Computed values

Within LAK on r²SCAN geometries, an In atom (bonded to 5 O; 3.68 Å from the defect) at an O vacancy (charge 0; the missing O was bonded to 3 In; nearest metals In at 1.7 Å, In at 1.9 Å, In at 2.0 Å, Zn at 3.1 Å and Zn at 3.4 Å) in InGaZnO$_4$ (amorphous, low density, 4.75 g/cm³) (remark: such values missed their lab check, which had only other elements; a learned potential made the glass) is found to have a quadrupole coupling C_Q of ¹¹⁵In of 395 MHz.